- rhombohedral intermetallic Sr2NiGa in R3m: r²SCAN+rVV10 IP of the freestanding monolayer 2.84 eV, vacuum-level shift from one side of a freestanding layer to the other 0.00 eV, theoretical band gap shift of the free-standing single layer relative to the bulk 0.00 eV, net sheet magnetisation of a free-standing layer 2.5 μB per nm², E_exf per unit area 43.4 meV/Å^2